Calculated properties

alpha-aluminum oxide, silicon-on-aluminum substitution, spin-1/2 center with charge 0 and roughly C3 symmetry
functional: DD-PBE0 on HSE06 geometries
remark: this charge is never the stable one
net spin on all the Al atoms: 0.03 electrons
net spin on all the O atoms: 0.45 electrons
net spin on all the Si atoms: 0.52 electrons